Calculated properties

tetragonal TaP (space group I41md), uniaxial ε_[001] = +2%, ε_⊥ = 0; DFT (r2SCAN); avg. NN distance r_NN 2.545 Å; minimum distance from Ta to its nearest neighbors 2.545 Å; longest Ta bond length in the first coordination shell 2.547 Å
monoclinic CdAu4Hf (space group C2/m); DFT (PBEsol); softest optical mode frequency at q = 0 (negative if unstable) 68.34 1/cm